Calculated properties

NSSb [P21/c], Sb-121 Moessbauer spectrometry | r2SCAN+rVV10 | chemical isomer shift of antimony with respect to InSb -3.61 mm/s | quadrupole coupling eQV_zz at the Sb site 13.65 mm/s | electric field gradient V_zz at Sb -31.1 ×10²¹ V/m² | asymmetry parameter η of the Sb EFG tensor 0.64
AlNi2SbZr2 [I-42d], Sb-121 Moessbauer spectrometry | r2SCAN | chemical isomer shift of antimony with respect to InSb 2.59 mm/s | quadrupole coupling eQV_zz at the Sb site -1.22 mm/s | electric field gradient V_zz at Sb 2.78 ×10²¹ V/m² | asymmetry parameter η of the Sb EFG tensor 0.00
Pd9SbV2 [P4/mmm], Sb-121 Moessbauer spectrometry | r2SCAN | chemical isomer shift of antimony with respect to InSb 0.76 mm/s
P5Pd16Sb [P-1], Sb-121 Moessbauer spectrometry | r2SCAN | chemical isomer shift of antimony with respect to InSb 1.88 mm/s | quadrupole coupling eQV_zz at the Sb site -6.08 mm/s | electric field gradient V_zz at Sb 13.9 ×10²¹ V/m² | asymmetry parameter η of the Sb EFG tensor 0.66
Au3SbSn5 [P2/m], Sb-121 Moessbauer spectrometry | r2SCAN | chemical isomer shift of antimony with respect to InSb -1.28 mm/s | quadrupole coupling eQV_zz at the Sb site -3.07 mm/s | electric field gradient V_zz at Sb 6.99 ×10²¹ V/m² | asymmetry parameter η of the Sb EFG tensor 0.22
NpRb2SbTe4 [P2/m], Sb-121 Moessbauer spectrometry | r2SCAN+rVV10 | chemical isomer shift of antimony with respect to InSb -7.19 mm/s | quadrupole coupling eQV_zz at the Sb site -1.67 mm/s | electric field gradient V_zz at Sb 3.82 ×10²¹ V/m² | asymmetry parameter η of the Sb EFG tensor 0.79
ScPdSb [P63mc], 121Sb Mössbauer spectrum | r2SCAN | chemical isomer shift of antimony with respect to InSb 2.25 mm/s | quadrupole coupling eQV_zz at the Sb site -2.82 mm/s | electric field gradient V_zz at Sb 6.42 ×10²¹ V/m² | asymmetry parameter η of the Sb EFG tensor 0.00
Hf2PdSb [P21/m], Sb-121 Moessbauer spectrometry | r2SCAN | chemical isomer shift of antimony with respect to InSb 2.31 mm/s | quadrupole coupling eQV_zz at the Sb site -1.81 mm/s | electric field gradient V_zz at Sb 4.12 ×10²¹ V/m² | asymmetry parameter η of the Sb EFG tensor 0.93
Ge3Ir4La2Sb [P-4m2], Sb-121 Moessbauer spectrometry | r2SCAN | chemical isomer shift of antimony with respect to InSb 2.29 mm/s | quadrupole coupling eQV_zz at the Sb site 5.42 mm/s | electric field gradient V_zz at Sb -12.4 ×10²¹ V/m² | asymmetry parameter η of the Sb EFG tensor 0.00
AlHf10NbSb4 [I422], Sb-121 Moessbauer spectrometry | r2SCAN | chemical isomer shift of antimony with respect to InSb 2.27 mm/s | quadrupole coupling eQV_zz at the Sb site -6.16 mm/s | electric field gradient V_zz at Sb 14.1 ×10²¹ V/m² | asymmetry parameter η of the Sb EFG tensor 0.75
AgMo2SbO8 [I-4], 121Sb Mössbauer spectrum | r2SCAN | chemical isomer shift of antimony with respect to InSb -11.68 mm/s | quadrupole coupling eQV_zz at the Sb site -0.07 mm/s | electric field gradient V_zz at Sb 0.158 ×10²¹ V/m² | asymmetry parameter η of the Sb EFG tensor 0.00
Ag2RbS4Sb [P3221], Sb-121 Moessbauer spectrometry | r2SCAN+rVV10 | chemical isomer shift of antimony with respect to InSb 2.06 mm/s | quadrupole coupling eQV_zz at the Sb site -0.46 mm/s | electric field gradient V_zz at Sb 1.05 ×10²¹ V/m² | asymmetry parameter η of the Sb EFG tensor 0.28